Simulation summary

HSE06 hybrid DFT run on TaHfN in P4/nmm, No. 129, niobium incorporated on the tantalum sublattice (Nb_Ta), 1 of 8 replaced (remark: doubtful: it includes the strain energy of another functional's geometry) finished: substitution energy E_sub = -0.02 eV
TM run on LaIrSbO in P4/nmm, (101) surface, 7.6 Å film (remark: doubtful: it includes the strain energy of another functional's geometry) finished: surface energy per unit area = 1.19 J/m²
DFT (PBEsol) run on Mg2FeGa3 in Cmcm finished: isotropic aggregate VP = 5.224 km s⁻¹, S-wave velocity of the polycrystalline material = 3.016 km s⁻¹, θD^el = 398.2 K
r2SCAN meta-GGA run on ZnHf2 in I4/mmm, No. 139, zirconium incorporated on the hafnium sublattice (Zr_Hf), 1 of 18 replaced finished: substitution energy E_sub = 0.01 eV